Task: estimate the DFT-PBEsol result for a (001) superlattice of perovskite BaTiO3 and BaSnO3 (1 and 1 cation planes in turn, stress-free) (remark: not checked against measurements).
Answer: E − 0.5 E(perovskite BaTiO3) − 0.5 E(perovskite BaSnO3) 1.1 meV per formula unit